First-principles data

According to r2SCAN, the (22-43) twin–matrix interface in WC-type WC (remark: not checked against measurements) has a work of separation to the crystal's plain, relaxed faces of 4.44 J/m² and a work of cleaving the perfect crystal on the boundary's planes of 8.71 J/m². At the r2SCAN level, the Σ19 (331)[1-10] symmetric tilt grain boundary in rock-salt HfN (remark: not checked against measurements) shows a work of separation to the crystal's plain, relaxed faces of 3.17 J/m² and a work of cleaving the perfect crystal on the boundary's planes of 5.06 J/m². According to r2SCAN, the (22-45) twin boundary of MoP in its WC-type structure (remark: not checked against measurements) has a work of separation to the crystal's plain, relaxed faces of 2.83 J/m² and a work of cleaving the perfect crystal on the boundary's planes of 4.73 J/m². At the r2SCAN level, the (30-32) twin boundary in WC-type TaN (remark: not checked against measurements; a lower structure may exist) shows a work of separation to the crystal's plain, relaxed faces of 3.88 J/m². At the r2SCAN level, the Σ41 (443)[1-10] symmetric tilt grain boundary in fcc Al (remark: not checked against measurements) shows a work of separation to the crystal's plain, relaxed faces of 1.48 J/m² and a work of cleaving the perfect crystal on the boundary's planes of 1.98 J/m². According to r2SCAN, the Σ19 (116)[1-10] symmetric tilt grain boundary in rock-salt MgO (remark: not checked against measurements) has a work of separation to the crystal's plain, relaxed faces of 2.19 J/m² and a work of cleaving the perfect crystal on the boundary's planes of 4.47 J/m². At the r2SCAN level, the Σ83 (119)[1-10] symmetric tilt grain boundary in rock-salt TiC (remark: not checked against measurements; a lower structure may exist) shows a work of separation to the crystal's plain, relaxed faces of 3.06 J/m². At the r2SCAN level, the (10-14)[1-210] symmetric tilt grain boundary in AlB2-type TiB2 (remark: not checked against measurements) shows a work of separation to the crystal's plain, relaxed faces of 5.17 J/m² and a work of cleaving the perfect crystal on the boundary's planes of 8.18 J/m². According to r2SCAN, the Σ9 (771)/(-5-57)[1-10] asymmetric tilt grain boundary in rock-salt TiN (remark: not checked against measurements; a lower structure may exist) has a work of separation to the crystal's plain, relaxed faces of 3.60 J/m². At the r2SCAN level, (11-27)[1-100] symmetric tilt grain boundary in hcp Hf (remark: not checked against measurements; may depend on the cell's size) shows a work of separation to the crystal's plain, relaxed faces of 3.32 J/m². According to r2SCAN, the symmetric [010] tilt grain boundary on the (102) plane in rutile SnO2 (remark: not checked against measurements) has a work of separation to the crystal's plain, relaxed faces of 3.46 J/m² and a work of cleaving the perfect crystal on the boundary's planes of 4.93 J/m². According to r2SCAN, the (101)[010] symmetric tilt grain boundary in β-Sn (remark: not checked against measurements; r2SCAN puts another bulk phase lower) has a work of separation to the crystal's plain, relaxed faces of 0.79 J/m².